First-principles data

Task: estimate the DFT-r2SCAN result for CaLuScO4 (space group Pmc21, No. 26).
Answer: E_form -3.66 eV atom⁻¹

Q: What does DFT-HSE06 give for sodium yttrium oxide (space group R3m, No. 160)?
A: The E_form is -2.86 eV atom⁻¹.

Task: estimate the DFT-r2SCAN result for LuMn2 (space group Cmcm).
Answer: E_form -0.10 eV atom⁻¹

Task: estimate the DFT-PBE result for TiFe5 (space group F-43m, No. 216).
Answer: E_form -0.13 eV atom⁻¹